Al-on-Si substitution near the SiO2/polar Al0.25Ga0.75N interfaces (d = 5.9 Å into a-SiO2 from the metal-polar (0001) Al0.25Ga0.75N interface (#1), 4 O nearest neighbours) was studied in HSE06 (remark: one site in one model; this method missed its lab check), where its transition level above valence band of Al0.25Ga0.75N (0/-1) equals 0.64 eV, its transition level below conduction band of Al0.25Ga0.75N (0/-1) equals 3.08 eV, its transition level above valence band of amorphous SiO2 (0/-1) equals 1.67 eV and its transition level below conduction band of amorphous SiO2 (0/-1) equals 5.81 eV.

Within r2SCAN, an Al vacancy close to the Si3N4/Al0.25Ga0.75N interface for the two polar orientations of Al0.25Ga0.75N (Al0.25Ga0.75N side of interface 1 (metal face (0001), against Si3N4), 5.8 Å deep, coordinated by 4 N) (remark: one site in one model; the defect moves or rebonds away from this site; the same calculation in HSE06 missed its lab check) is found to have a transition level above valence band of Al0.25Ga0.75N (+3/0) of 0.34 eV.

Within TASK, a complex of one oxygen vacancy and 2 hydrogen atoms near the interface of Al2O3 on Al0.25Ga0.75N(0001) (a-Al2O3/Al0.25Ga0.75N(0001) Ga-face, interface 1, 0.8 Å into the a-Al2O3) (remark: one site in one model; a metastable level in HSE06; the passivant doesn't stay bonded at the defect; the same calculation in HSE06 missed its lab check) is found to have a transition level above valence band of Al0.25Ga0.75N (+2/+1) of 3.13 eV and a transition level above valence band of Al0.25Ga0.75N (+1/0) of 0.87 eV.